First-principles data

* interstitial O at the coincidence interface of Si-terminated CoSi2(111) with bcc Ta(110), Γ = 1/1.22 atoms/nm², 5:8 interface supercell, twisted by 24.7°, Ta lattice strained 0.5% and -1.5%: r2SCAN (remark: not checked against measurements; an idealized interface, with no sites tried inside the Ta; the conductor would break within itself first) free-surface segregation energy from an interstitial site in bulk CoSi2 (negative if bound) (solute on the Ta fracture surface) -4.37 eV
* interstitial N at the coincidence interface of Si-terminated CoSi2(111) with N-terminated WC-type TaN(0001), one solute atom per 0.86 nm², matched at 7:12 surface cells, rotated by 10.9°, TaN strained by -2.2% and -2.2%: r2SCAN (remark: not checked against measurements; an idealized interface, with no sites tried inside the TaN; a lower structure may exist; the clean interface may be only metastable; the conductor would break within itself first; the fracture surfaces are metastable) free-surface segregation energy from an interstitial site in bulk CoSi2 (negative if bound) (solute on the CoSi2 fracture surface) -1.20 eV
* interstitial N at the coincidence interface of Si-terminated CoSi2(111) with β-Si3N4(0001), solute coverage 1 atom per 0.49 nm², 4:1 coincidence cell, 0° rotation, Si3N4 strained -1.2% and -1.2%: r2SCAN (remark: not checked against measurements; an idealized interface, with no sites tried inside the Si3N4; may not be fully relaxed; the fracture surfaces are metastable; includes a transfer of charge that parted faces wouldn't have) free-surface segregation energy from an interstitial site in bulk CoSi2 (negative if bound) (solute on the Si3N4 fracture surface) -0.82 eV
* interfacial nitrogen interstitial in coincidence-matched CoSi2(111)/Ti(0001) with the CoSi2 slab terminated by Si, Γ = 1/0.86 atoms/nm², 7:12 interface supercell, twisted by 10.9°, Ti lattice strained -2.2% and -2.2%: r2SCAN (remark: not checked against measurements; an idealized interface, with no sites tried inside the Ti; the partner has distorted; the fracture surfaces are metastable; the host has moments that may be an artifact; the interface was relaxed in a higher electronic state; the conductor would break within itself first) free-surface segregation energy from an interstitial site in bulk CoSi2 (negative if bound) (solute on the CoSi2 fracture surface) -1.20 eV